Computed values

According to AM05, orthorhombic AgRe (Cmmm) has an electronic density of states near the Fermi level (within about 0.2 eV) of 0.766 states/eV per atom and an average Fermi velocity of 5.698 10⁵ m/s.
At the r²SCAN level, tetragonal Cu5FBr4 (I4/mmm) (remark: doubtful: the gap is so narrow that the bands may be crossed or inverted) shows a calculated E_gap of 0.10 eV.
At the r²SCAN level, trigonal ScIn4SbAs5N (P3m1) shows an electronic density of states near the Fermi level (within about 0.4 eV) of 0.151 states/eV per atom.
At the PBE+U level, monoclinic Mo2NiMnO8 (C2/m) shows a volume of 13.3 Å3/atom.
At the GGA-PBE level, rhombohedral ordered In0.5Al0.5P (R-3m) shows an electronic density of states near the Fermi level (within about 0.2 eV) of 0.493 states/eV per atom and an average Fermi velocity of 5.619 10⁵ m/s.
According to optB88-vdW, tetragonal Sn3RhLa (I4mm) has an electronic density of states near the Fermi level (within about 0.2 eV) of 0.383 states/eV per atom.
At the SevenNet-l3i5 (machine-learned potential) level, monoclinic HfSi5N8 (Pm) shows a volume of 11.7 Å3/atom.
According to EAM (force field), trigonal AuCu2Ag (P3m1) ((10-10) in-plane biaxial strain of +2.4%, no out-of-plane cell relaxation) has a strain-induced change in total energy of 13.96 meV per atom and a mean in-plane stress σ∥ (positive = tensile) of 5.950 GPa.
According to r²SCAN+rVV10, tetragonal ordered CsBr0.5Cl0.5 (P4/mmm) (remark: doubtful: it includes the strain energy of another functional's geometry) has an E_f of -2.26 eV/atom.
According to TPSS, trigonal Cr3Ti3C2N4 (P3m1) (remark: doubtful) has a magnetization M of 0.56 μB/atom.
According to PW91, Ni (Fm-3m) has a magnetization M of 0.66 μB/atom. Experiment gives it a saturation moment per atom of 0.6 μB (bulk).
At the MACE-MPA-0 (machine-learned potential) level, tetragonal NbHfSrBaO6 (P4_2/mmc) shows an E_f of -3.19 eV/atom.